DFT results

4H-carborundum, F–vacancy defect pair (FC–VSi), 4H polytype, charge +2, spin 3/2, on the hexagonal site of Si and the quasi-cubic site of C, about Cs symmetry, nucleus: Si with 4 C at 1.84 to 1.89 Å, 1.84 Å from the atom with the most spin, mean of 4 alike by DD-PBE0 on HSE06 geometries (remark: a state with opposed spins is lower; not HSE06's ground state) → Voronoi spin population of the atom 0.013 electrons
diamond cubic Si in Fd-3m, Sb on Si's site next to a vacancy of Si, charge 0, spin 1/2, about Cs symmetry, nucleus: Si with 3 Si at 2.34 to 2.35 Å, with the most spin by PBEsol on HSE06 geometries (remark: the ground state is unsure) → Voronoi spin population of the atom 0.386 electrons
HfZrO4 in Pc, F on O's site next to a vacancy of O, polar orthorhombic phase, Hf and Zr in alternate (001) planes, charge 0, spin 1/2, on the O site with 2 Hf and 1 Zr at a mean 2.11 Å and the O site with 2 Hf and 2 Zr at a mean 2.19 Å, about C1 symmetry, nucleus: Hf with 6 O at 2.07 to 2.38 Å, 3.27 Å from the atom with the most spin by HSE06 hybrid DFT → Voronoi spin population of the atom 0.142 electrons, integrated s spin density inside the atomic PAW sphere 0.001 electrons, spin-up minus spin-down p occupation in the atom's PAW sphere 0.001 electrons, integrated d spin density inside the atomic PAW sphere 0.103 electrons
zircon-type ZrSiO4, vacancy on the Si sublattice (VSi), charge -3, spin 1/2, about Cs symmetry, nucleus: Zr with 8 O at 2.06 to 2.27 Å, 2.06 Å from the atom with the most spin by PBEsol on HSE06 geometries (remark: this charge is never the stable one) → Voronoi spin population of the atom -0.004 electrons
beta-Si3N4 in P63/m, interstitial Fe, charge 0, spin 1, about S6 symmetry, nucleus: Si with 4 N at 1.73 to 1.74 Å, 4.53 Å from the atom with the most spin, mean of 6 alike by PBEsol on HSE06 geometries → Voronoi spin population of the atom -0.002 electrons
m-hafnium dioxide, B-for-Hf substitution (BHf), charge +1, spin 1, about C1 symmetry, nucleus: Hf with 7 O at 2.02 to 2.34 Å, 4.03 Å from the atom with the most spin by DD-PBE0 on HSE06 geometries (remark: a lower, rearranged state exists) → Voronoi spin population of the atom -0.014 electrons
hexagonal lanthanum(III) oxide, vacancy on the O sublattice (VO), charge +1, spin 1/2, on the O site with 6 La at a mean 2.73 Å, about D3d symmetry, nucleus: La with 6 O at 2.30 to 2.72 Å, with the most spin, mean of 6 alike by PBEsol on HSE06 geometries → Voronoi spin population of the atom 0.121 electrons
InGaZnO4 (indium gallium zinc oxide) in P2/m, No. 10, Co-for-Ga substitution (CoGa), Ga and Zn ordered in rows, charge 0, spin 2, about Cs symmetry, nucleus: Co with 5 O at 1.87 to 2.16 Å, part of the defect and with the most spin by DD-PBE0 on HSE06 geometries → Voronoi spin population of the atom 3.172 electrons
alpha-quartz silicon(IV) oxide, As–N defect pair (AsSi–NO), charge +1, spin 1/2, about C1 symmetry, nucleus: Si with 3 O at 1.59 to 1.60 Å and 1 N at 1.76 Å, 1.76 Å from the atom with the most spin by r2SCAN on HSE06 geometries → Voronoi spin population of the atom -0.005 electrons
monoclinic zirconium oxide, N-for-O substitution (NO), charge 0, spin 1/2, on the O site with 3 Zr at a mean 2.09 Å, about C1 symmetry, nucleus: O with 3 Zr at 2.05 to 2.15 Å, 2.83 Å from the atom with the most spin by r2SCAN on HSE06 geometries (remark: this charge is never the stable one) → Voronoi spin population of the atom 0.029 electrons
sinoite (disilicon dinitride oxide), Ti-for-Si substitution (TiSi), charge -2, spin 1, about C1 symmetry, nucleus: Si with 3 N at 1.64 to 1.75 Å and 1 O at 1.65 Å, 3.13 Å from the atom with the most spin by PBEsol on HSE06 geometries (remark: this charge is never the stable one; the ground state is unsure) → Voronoi spin population of the atom 0.022 electrons